First-principles data

a-GaZnO (Ga:Zn = 2:1), Ga atom (bonded to 4 O at 1.82 to 1.90 Å) (the higher in coupling of 2 such), undefected host, quenched structure no. 4 by LAK on r²SCAN geometries (remark: such values missed their lab check; a learned potential made the glass) -> ⁷¹Ga QCC (C_Q) -15.9 MHz
a-GaZnO (Ga:Zn = 5:1), Ga atom (bonded to 4 O at 1.80 to 1.94 Å), undefected host, quenched structure no. 7 by r²SCAN with semicore states (remark: such values missed their lab check; a learned potential made the glass) -> ⁷¹Ga QCC (C_Q) 27.1 MHz
a-InGaO (In:Ga = 1:5), Ga atom (bonded to 4 O; to 5 O without the defect; 2.56 Å from the defect) at an O vacancy (charge +2; the missing O was bonded to 3 Ga; nearest metals Ga at 2.2 Å, Ga at 2.6 Å, Ga at 2.9 Å, Ga at 3.1 Å and Ga at 3.1 Å) by r2SCAN (remark: such values missed their lab check; a learned potential made the glass) -> ⁷¹Ga QCC (C_Q) -19.9 MHz, η (EFG) 0.74
amorphous In-Ga-Zn oxide (In:Ga:Zn = 2:3:1), Ga atom (bonded to 4 O; 3.35 Å from the defect) at interstitial H (charge -1; as H on metal; nearest metals Ga at 1.6 Å, In at 1.9 Å, Ga at 2.9 Å, In at 3.3 Å and Ga at 3.4 Å) by r2SCAN (remark: such values missed their lab check; a learned potential made the glass; usually not the lowest form at this charge; includes a lasting rearrangement of the glass) -> ⁷¹Ga QCC (C_Q) 30.5 MHz, η (EFG) 0.35
amorphous-phase Ga2O3, Ga atom (bonded to 6 O at 1.90 to 2.18 Å), undefected host, quenched structure no. 8 by LAK on r²SCAN geometries (remark: such values missed their lab check; a learned potential made the glass) -> ⁷¹Ga QCC (C_Q) 18.0 MHz
a-InGaO (In:Ga = 1:2), Ga atom (bonded to 5 O at 1.84 to 2.10 Å), undefected host, quenched structure no. 4 by LAK on r²SCAN geometries (remark: such values missed their lab check; a learned potential made the glass) -> ⁷¹Ga QCC (C_Q) 17.1 MHz
amorphous Ga-Zn oxide (Ga:Zn = 1:1), Ga atom (bonded to 4 O; 3.80 Å from the defect) at an O vacancy holding one H (charge +1; as H on metal; the missing O was bonded to 1 Ga and 2 Zn; nearest metals Zn at 1.6 Å, Zn at 1.9 Å, Ga at 2.8 Å, Ga at 3.2 Å and Ga at 3.4 Å) by HSE06 on r²SCAN geometries (remark: such values missed their lab check; a learned potential made the glass; includes a lasting rearrangement of the glass) -> ⁷¹Ga QCC (C_Q) -17.8 MHz
amorphous indium gallium zinc oxide with an atomic ratio of In:Ga:Zn = 1:4:1, Ga atom (bonded to 5 O; to 6 O without the defect; 3.73 Å from the defect) at an O vacancy (charge 0; the missing O was bonded to 3 In and 1 Ga; nearest metals Ga at 1.6 Å, In at 1.8 Å, In at 2.6 Å, In at 2.7 Å and Ga at 3.2 Å) by HSE06 on r²SCAN geometries (remark: such values missed their lab check; a learned potential made the glass) -> ⁷¹Ga QCC (C_Q) 17.5 MHz